HSE06 gives the tin-tungsten pair (Sn_Hf–W_Hf) in baddeleyite-type HfO2 (charge +1, spin 1/2, about C1 symmetry, nucleus: Hf with 7 O at 2.04 to 2.29 Å, 3.42 Å from the atom with the most spin) (remark: hardly checked against measurements for such a metal; the isotropic part lacks core polarization) a ¹⁷⁷Hf principal hyperfine coupling constant (smallest in magnitude) of 5.11 MHz, a ¹⁷⁷Hf principal hyperfine coupling constant (middle by magnitude) of 5.71 MHz and a ¹⁷⁷Hf A-tensor eigenvalue of largest magnitude of 7.15 MHz. r2SCAN+rVV10 gives the band of the O-H stretch of weakly hydrogen-bonded OH bonded to Si (the lower in wavenumber of 2 such; one mode per cell) at the reacting site before the step Sn-O-H* + HfCl4 → Sn-O-HfCl3* + HCl (earlier: SnCl4 binds at O-H and loses Cl as HCl, then H2O replaces the grafted group's Cl with OH, releasing HCl (three times)) on low-cristobalite SiO2(101) (single-silanol coverage: 4.9 nm⁻²) (simulation cell of 1.6 nm²) (remark: such values missed their lab check in r2SCAN+rVV10) an ω_harm of 3679 1/cm and a harmonic frequency with H replaced by D of 2680 1/cm. HSE06 predicts that Au on Si's site next to Se on Si's site in diamond cubic Si (Fd-3m) (charge +1, spin 1, about C3v symmetry, nucleus: Si with 4 Si at 2.33 to 2.36 Å, 3.74 Å from the atom with the most spin, mean of 3 alike) (remark: the ground state is unsure; the isotropic part lacks core polarization) has a ²⁹Si HFC Axx (principal value of smallest magnitude) of 2.43 MHz, a middle principal silicon-29 HFC value by magnitude of 3.39 MHz and a largest-magnitude principal component of A(²⁹Si) of 4.09 MHz. PBEsol ΔSCF on r2SCAN+rVV10 geometries predicts that a C atom (in C11H10Co2O5; bonded to 2 C and 2 Co) of the adsorbed product of the step CCTBA → CO* + C11H10Co2O5* (CCTBA dissociates at its Co-C bond) on clean TiN(100) (θ = 0.86 nm⁻²) (remark: not checked against measurements; the product may have lower forms; a charge-transfer final state, so the main line may lie higher) has a core-level C 1s binding-energy shift (relative to C bonded to 2 C and 2 Co in gaseous CCTBA, after adding the adsorbate-free surface's work function) of -3.15 eV.